DFT results

According to HSE06, the Au-Sn pair (Au_Si–Sn_Si) in diamond cubic elemental silicon (lowest-energy configuration for each charge state) (remark: the spin is unsure) has a transition level above valence band (+1/0) of 0.34 eV, a pressure coefficient of the transition level's height above the valence band (+1/0) of 1 meV/GPa and a pressure coefficient of the transition level's depth below the conduction band (+1/0) of -19 meV/GPa. At the HSE06 level, the Sn-vacancy pair (Sn_Si–Vac_O) in low quartz (silicon(IV) oxide) (lowest-energy configuration for each charge state) (remark: not checked against measurements) shows a transition level above valence band (0/-1) of 6.39 eV, a pressure coefficient of the transition level's height above the valence band (0/-1) of 50 meV/GPa and a pressure coefficient of the transition level's depth below the conduction band (0/-1) of 55 meV/GPa. According to DD-r²SCAN, As at the O position (As_O) in bixbyite diindium trioxide (space group Ia-3, cubic) (total spin moment of 1 μB in the +2 charge state and 0 μB in the +1 charge state) (remark: it has rearranged away from the named sites; one charge is never the lowest (negative U)) has a transition level above valence band (+2/+1) of 2.00 eV and a transition level below conduction band (+2/+1) of 1.52 eV. At the HISS level, La at the Al position (La_Al) in α-aluminum(III) oxide (space group R-3c, rhombohedral) (total spin moment of 2 μB in the +2 charge state and 1 μB in the +1 charge state) (remark: this method missed its lab check) shows a transition level above valence band (+2/+1) of 0.83 eV and a transition level below conduction band (+2/+1) of 8.61 eV.